Calculated properties

HSE predicts that LiYPaSe4 (space group Imma) has a calculated least direct gap of 1.98 eV.
HSE gives BaTe3O7 (space group P21/c) a calculated least direct gap of 4.45 eV, a calculated band gap with spin-orbit coupling of 4.40 eV and a calculated least direct gap with spin-orbit coupling of 4.43 eV.
HSE predicts that CaMg2Ga2N4 (space group Cm) has a calculated least direct gap of 2.87 eV and a calculated band gap with spin-orbit coupling of 2.87 eV.
r²SCAN gives Na2ErWO4(PO4) (space group Ibca) (remark: 4f levels left out) a calculated least direct gap of 5.37 eV, a calculated band gap with spin-orbit coupling of 5.32 eV and a calculated least direct gap with spin-orbit coupling of 5.32 eV.
HSE predicts that NdCuS2 (space group P21/c) (remark: 4f levels left out) has a calculated least direct gap of 2.06 eV.
GW (G0W0 from r²SCAN) gives bismuth orthoborate (space group P21/c) a calculated least direct gap of 5.15 eV, a quasiparticle weight at valence top of 0.79, a quasiparticle weight at conduction bottom of 0.83, a calculated band gap with spin-orbit coupling of 4.67 eV and a calculated least direct gap with spin-orbit coupling of 4.77 eV.
HSE gives silver yttrium molybdate (space group P-1) a calculated least direct gap of 3.36 eV and a calculated band gap with spin-orbit coupling of 3.06 eV.
r²SCAN+rVV10 predicts that Li2SrZrCl8 (space group P-1) has a calculated least direct gap of 3.62 eV.
HSE gives Ba2Mn(PO4)2 (space group P21/c) a calculated least direct gap of 5.30 eV.
HSE gives YCuSnTe3 (space group Cmcm) a calculated least direct gap of 1.43 eV, a calculated band gap with spin-orbit coupling of 0.78 eV and a calculated least direct gap with spin-orbit coupling of 1.28 eV.
HSE gives KAlPH (space group P63mc) a calculated least direct gap of 3.68 eV and a calculated band gap with spin-orbit coupling of 3.09 eV.
HSE predicts that CuMnO3 (space group P-1) has a calculated least direct gap of 2.47 eV.
HSE predicts that Na3LiTh2Te6 (space group C2/m) has a calculated least direct gap of 2.18 eV, a calculated band gap with spin-orbit coupling of 1.95 eV and a calculated least direct gap with spin-orbit coupling of 2.10 eV.
HSE predicts that Hg3BeSe4 (space group I-42m) has a calculated least direct gap of 0.80 eV, a calculated band gap with spin-orbit coupling of 0.68 eV and a calculated least direct gap with spin-orbit coupling of 0.68 eV.
HSE predicts that MnSbO4 (space group Cmmm) has a calculated least direct gap of 3.50 eV and a calculated band gap with spin-orbit coupling of 3.42 eV.
HSE predicts that LiLa4AgO8 (space group Cmmm) has a calculated least direct gap of 2.40 eV and a calculated band gap with spin-orbit coupling of 2.16 eV.
HSE predicts that P5N5Br10 (space group P-1) has a calculated least direct gap of 4.63 eV and a calculated band gap with spin-orbit coupling of 4.57 eV.
r²SCAN gives PbTi(BO3)2 (space group R-3) a calculated least direct gap of 2.87 eV and a calculated band gap with spin-orbit coupling of 2.80 eV.
HSE gives C13H10F3N3O2 (space group P-1) a calculated least direct gap of 3.29 eV and a calculated band gap with spin-orbit coupling of 3.26 eV.
r²SCAN+rVV10 gives C7H18Br2N4OPdS (space group P-1) a calculated least direct gap of 3.19 eV.
HSE predicts that NaMnVS3 (space group P-1) has a calculated least direct gap of 1.10 eV.
HSE predicts that barium hexafluorostannate (space group R-3m) has a calculated least direct gap of 7.57 eV, a calculated band gap with spin-orbit coupling of 7.57 eV and a calculated least direct gap with spin-orbit coupling of 7.57 eV.
HSE gives Ag2GaBS4 (space group I-4) a calculated least direct gap of 2.95 eV and a calculated band gap with spin-orbit coupling of 2.80 eV.
HSE predicts that C3H10N2O3 (space group P21/c) has a calculated least direct gap of 6.89 eV and a calculated band gap with spin-orbit coupling of 6.75 eV.
HSE predicts that Ba2PdOsO6 (space group C2/m) has a calculated least direct gap of 1.23 eV.
HSE predicts that C32H16Cl2GeN8 (space group P-1) has a calculated least direct gap of 1.33 eV and a calculated band gap with spin-orbit coupling of 1.30 eV.
HSE gives ScPaTe4 (space group C2/m) a calculated least direct gap of 1.48 eV, a calculated band gap with spin-orbit coupling of 1.23 eV and a calculated least direct gap with spin-orbit coupling of 1.34 eV.
GW (G0W0 from r²SCAN) predicts that TeSeO4 (space group Cc) has a calculated least direct gap of 4.93 eV, a quasiparticle weight at valence top of 0.77, a quasiparticle weight at conduction bottom of 0.81, a calculated band gap with spin-orbit coupling of 4.69 eV and a calculated least direct gap with spin-orbit coupling of 4.81 eV.
HSE gives Lu2W3O12 (space group Pbcn) a calculated least direct gap of 6.29 eV, a calculated band gap with spin-orbit coupling of 6.21 eV and a calculated least direct gap with spin-orbit coupling of 6.27 eV.
HSE gives dashkovaite (magnesium formate dihydrate) a calculated least direct gap of 6.96 eV and a calculated band gap with spin-orbit coupling of 6.94 eV.
HSE gives CoMnFe(PO4)3 (space group Pm) a calculated least direct gap of 2.34 eV.
HSE gives Tl2MnPdBr6 (space group C2/m) a calculated least direct gap of 1.97 eV and a calculated band gap with spin-orbit coupling of 1.93 eV.